Simulation summary

formula; system; functional; remark; energy of the defect at the boundary minus that of the same defect in bulk CoSi2 [eV]
diffusion of the Si self-interstitial along the coincidence interface of Si-terminated CoSi2(111) with Ru(0001); matched at 7:13 surface cells, rotated by 5.2°, Ru strained by 2% and 2%; DFT-r2SCAN; "this method missed its lab check; an idealized interface; metastable, as the host can rebuild around the defect; the defect's lowest form includes an antisite, and might come apart"; -1.27